{"formula": "Cs2BaP4O12", "sg": "I-4", "xc": "r²SCAN", "quadrupole coupling size (Ba) [MHz]": 33.1, "highest NQR line (Ba) [MHz]": 16.5, "field gradient Vzz (P) [×10²¹ V/m²]": -8.26, "field gradient's asymmetry (P)": 0.60}
{"formula": "TiCuAl intermetallic", "sg": "Cmcm", "xc": "r²SCAN", "quadrupole coupling size (Cu) [MHz]": 1.64, "highest NQR line (Cu) [MHz]": 0.865, "field gradient Vzz (Al) [×10²¹ V/m²]": -1.89, "field gradient's asymmetry (Al)": 0.51, "quadrupole coupling size (Al) [MHz]": 6.70, "highest NQR line (Al) [MHz]": 1.92}
{"formula": "Ta4NbRu intermetallic", "sg": "P4/mmm", "xc": "r²SCAN", "quadrupole coupling size (Ru) [MHz]": 85.8, "highest NQR line (Ru) [MHz]": 25.7}
{"formula": "lanthanum hafnium gold arsenide LaHfAuAs3", "sg": "P21/m", "xc": "r²SCAN", "quadrupole coupling size (Hf) [MHz]": 653, "highest NQR line (Hf) [MHz]": 136}
{"formula": "Sc2Hf3Zr intermetallic", "sg": "C2/c", "xc": "r²SCAN", "quadrupole coupling size (Zr) [MHz]": 28.5, "highest NQR line (Zr) [MHz]": 8.54}
{"formula": "francium thallium manganese chloride FrTlMnCl4", "sg": "P21/m", "xc": "r²SCAN+U+rVV10", "quadrupole coupling size (Mn) [MHz]": 10.6, "highest NQR line (Mn) [MHz]": 2.90}
{"formula": "La6Ge2BiTe3", "sg": "C2/m", "xc": "r²SCAN+rVV10", "quadrupole coupling size (Bi) [MHz]": 59.6, "highest NQR line (Bi) [MHz]": 9.87}
{"formula": "MnFeCoGa intermetallic", "sg": "Pmmm", "xc": "r²SCAN", "quadrupole coupling size (Ga) [MHz]": 3.25, "highest NQR line (Ga) [MHz]": 1.78}
{"formula": "rubidium uranium titanium sulfide Rb3U3TiS8", "sg": "R-3m", "xc": "r²SCAN+rVV10", "quadrupole coupling size (Ti) [MHz]": 12.9, "highest NQR line (Ti) [MHz]": 2.76}
{"formula": "BaCoAs2", "sg": "Fmm2", "xc": "r²SCAN", "quadrupole coupling size (Co) [MHz]": 32.1, "highest NQR line (Co) [MHz]": 6.67}
{"formula": "HfCo2Au intermetallic", "sg": "P4/mmm", "xc": "r²SCAN", "quadrupole coupling size (Co) [MHz]": 10.5, "highest NQR line (Co) [MHz]": 2.25}
{"formula": "calcium iron cobalt boride CaFeCoB2", "sg": "I-4m2", "xc": "r²SCAN", "quadrupole coupling size (B) [MHz]": 1.43, "highest NQR line (B) [MHz]": 0.718}
{"formula": "KBe2B3O7", "sg": "C2/c", "xc": "r²SCAN", "quadrupole coupling size (Be) [MHz]": 0.419, "highest NQR line (Be) [MHz]": 0.212}
{"formula": "C20H15ClN2O", "sg": "P-1", "xc": "r²SCAN+rVV10", "quadrupole coupling size (Cl) [MHz]": 5.06, "highest NQR line (Cl) [MHz]": 2.73}
{"formula": "C22H26F4I2N4O2", "sg": "P-1", "xc": "r²SCAN+rVV10", "quadrupole coupling size (I) [MHz]": 2014, "highest NQR line (I) [MHz]": 604}
{"formula": "SrZnSbI", "sg": "R-3m", "xc": "r²SCAN+rVV10", "quadrupole coupling size (Zn) [MHz]": 2.14, "highest NQR line (Zn) [MHz]": 0.641, "field gradient Vzz (Sb) [×10²¹ V/m²]": -7.70, "field gradient's asymmetry (Sb)": 0.00, "quadrupole coupling size (Sb) [MHz]": 101, "highest NQR line (Sb) [MHz]": 30.3}
{"formula": "LaCoZn2Ga", "sg": "P4/mmm", "xc": "r²SCAN", "quadrupole coupling size (Co) [MHz]": 15.8, "highest NQR line (Co) [MHz]": 3.39, "field gradient Vzz (Zn) [×10²¹ V/m²]": -9.60, "field gradient's asymmetry (Zn)": 0.13, "quadrupole coupling size (Zn) [MHz]": 28.3, "highest NQR line (Zn) [MHz]": 8.46}
{"formula": "francium silver zirconium selenide FrAgZrSe3", "sg": "Cmcm", "xc": "r²SCAN+rVV10", "quadrupole coupling size (Zr) [MHz]": 17.9, "highest NQR line (Zr) [MHz]": 5.28}
{"formula": "Tb2Ti2O5S2", "sg": "I4/mmm", "xc": "r²SCAN", "quadrupole coupling size (S) [MHz]": 1.45, "highest NQR line (S) [MHz]": 0.727}
{"formula": "strontium lutetium copper telluride SrLuCuTe3", "sg": "Cmcm", "xc": "r²SCAN+rVV10", "quadrupole coupling size (Lu) [MHz]": 202, "highest NQR line (Lu) [MHz]": 40.1, "field gradient Vzz (Cu) [×10²¹ V/m²]": 0.79, "field gradient's asymmetry (Cu)": 0.42, "quadrupole coupling size (Cu) [MHz]": 4.18, "highest NQR line (Cu) [MHz]": 2.15}
{"formula": "EuAl2O(BO3)2", "sg": "R32", "xc": "r²SCAN", "quadrupole coupling size (Al) [MHz]": 10.7, "highest NQR line (Al) [MHz]": 3.22, "field gradient Vzz (B) [×10²¹ V/m²]": 2.71, "field gradient's asymmetry (B)": 0.00, "quadrupole coupling size (B) [MHz]": 2.66, "highest NQR line (B) [MHz]": 1.33}
{"formula": "potassium indium tin chloride KIn2Sn2Cl7", "sg": "Imm2", "xc": "r²SCAN+rVV10", "quadrupole coupling size (In) [MHz]": 124, "highest NQR line (In) [MHz]": 20.6, "field gradient Vzz (Sn) [×10²¹ V/m²]": -11.0, "field gradient's asymmetry (Sn)": 0.53}
{"formula": "sodium bismuth neptunium oxide Na2BiNpO6", "sg": "P21/c", "xc": "r²SCAN", "quadrupole coupling size (Bi) [MHz]": 52.3, "highest NQR line (Bi) [MHz]": 8.15}
{"formula": "CaMn2O2(PO4)2", "sg": "Fddd", "xc": "r²SCAN+U", "quadrupole coupling size (Mn) [MHz]": 158, "highest NQR line (Mn) [MHz]": 47.3, "field gradient Vzz (P) [×10²¹ V/m²]": 1.74, "field gradient's asymmetry (P)": 0.12}